DFT results

According to LDA, orthorhombic Ga2Al2PN3 (No. 25) has a density of states within about 0.4 eV of the Fermi level of 0.039 states/eV per atom.
At the r2SCAN level, rhombohedral Y2InGaO6 (No. 146) (pressure: 12 GPa) shows a mean electron effective mass of 0.38 electron masses.
At the HSE06@PBE level, In2PBr (P-6m2) shows a calculated band gap of 0.92 eV.
According to SevenNet-l3i5 (machine-learned potential), cubic ordered Sn0.5Ge0.5 (No. 216) has a shear modulus (Hill average) of 15.55 GPa, a Young's modulus (Hill average) of 42.62 GPa, an elastic constant C11 of 73.63 GPa, an elastic constant C12 of 45.30 GPa and an elastic constant C44 of 16.56 GPa.
According to HSE06, GeSiO4 (C2) (+3% biaxial strain in the (010) plane) has a calculated band gap of 5.40 eV.
According to r2SCAN, a 2D sheet of Bi2Te3 (dibismuth tritelluride) has an ionization potential of 5.65 eV.
According to PBE, InGa3O6 (Cm) has a mean electron effective mass of 0.20 electron masses.
According to SevenNet-l3i5 (machine-learned potential), rhombohedral Li2SbNbS6 (No. 148) has a lowest optical phonon at the zone centre (negative if imaginary) of -84.41 cm⁻¹.
According to PBE, CuH (P63mc) (-2% biaxial strain in the (10-10) plane) has an energy relative to the unstrained cell of 3.186 meV/atom and a mean in-plane stress, positive in tension of -3.282 GPa.
According to r2SCAN, a 2D sheet of HfSSe has a calculated smallest direct gap of 1.183 eV.
At the MACE-MPA-0 (machine-learned potential) level, monoclinic HfWO4 (No. 7) (remark: without LO-TO splitting) shows a highest zone-center phonon frequency of 622 cm⁻¹.
According to RPBE, monoclinic SnGeSi4O12 (No. 5) ((001) biaxial strain, ε = -1.6%) has a mean electron effective mass of 0.81 electron masses.
At the r2SCAN level, orthorhombic V2Mo2Ge3Si5 (No. 38) shows a volume of 13.7 Å³ per atom.
According to MACE-MPA-0 (machine-learned potential), trigonal Bi4P2Te5Se (No. 156) ((10-10) biaxial strain, ε = -2%) has an energy relative to the unstrained cell of 0.285 meV/atom and a mean in-plane stress, positive in tension of -0.537 GPa.
At the LDA level, tetragonal CoNi3Si8 (No. 139) shows a density of 5.082 g/cm³, a mean distance to the nearest neighbour of 2.291 Å, a lattice constant a of 5.308 Å and a lattice constant c of 21.33 Å.
According to r²SCAN+D4, monoclinic CdZn3Se2Te2 (No. 6) (pressure: 1.5 GPa) has a volume of 26.0 Å³ per atom.